Q: What does PBEsol on r2SCAN+rVV10 geometries give for a freestanding Hf0.5Zr0.5O2 membrane with (100) faces and 8 cation layers, derived from the tetragonal P42/nmc polymorph (Miller indices referred to a 3.6 × 3.6 × 5.2 Å cell, alternating Hf and Zr planes, 3 HF adsorbed per 37 Å² cell on each surface) (remark: not checked against measurements)?
A: The energy of the crystal that it was cut from relative to the bulk monoclinic (P21/c) phase is 106.7 meV per cation.

Q: What does PBEsol on r2SCAN+rVV10 geometries give for a free-standing (011) slab of polar orthorhombic (Pca21) HfO2 with 8 cation layers (bulk P ∥ c, clean slab) (remark: not checked against measurements)?
A: The energy of the crystal that it was cut from relative to the bulk monoclinic (P21/c) phase is 60.0 meV per cation.